Computed values

LAK on r2SCAN geometries gives an In atom (bonded to 6 O; 2.71 Å from the defect) at interstitial H (charge +1; as a hydroxyl; nearest metals In at 2.6 Å, In at 2.7 Å, In at 2.7 Å, Ga at 2.8 Å and In at 3.0 Å) in a-InGaZnO (In:Ga:Zn = 3:2:1) (remark: such values missed their lab check, which had only other elements; a learned potential made the glass; the sign means little, as η is near 1) a quadrupole coupling C_Q of ¹¹⁵In of -205 MHz.
r2SCAN with semicore states gives an In atom (bonded to 6 O at 2.09 to 2.28 Å) in amorphous indium-gallium oxide (2:1 In:Ga) (defect-free, melt-quenched sample 3) (remark: such values missed their lab check, which had only other elements; a learned potential made the glass) a quadrupole coupling C_Q of ¹¹⁵In of 144 MHz.
LAK on r2SCAN geometries gives an In atom (bonded to 6 O; to 5 O without the defect; 3.52 Å from the defect) at interstitial H (charge -1; as a hydroxyl; nearest metals Zn at 2.3 Å, Zn at 2.6 Å, In at 2.7 Å, In at 2.7 Å and In at 3.0 Å) in amorphous In-Zn oxide (In:Zn = 5:1) (remark: such values missed their lab check, which had only other elements; a learned potential made the glass; it may ionize in a larger cell; metals trap two of the electrons, and in HSE06 such forms are almost never as stable as charge +1; includes a lasting rearrangement of the glass) a quadrupole coupling C_Q of ¹¹⁵In of -222 MHz.